Calculated properties

Fe(110)/polar orthorhombic hafnia-type ZrO<sub>2</sub>(110) stack; r2SCAN+rVV10; spacing: 1.78 Å
TiN(001)/Sr-ended SrZrO<sub>3</sub>(010) stack; r2SCAN+rVV10; spacing: 2.31 Å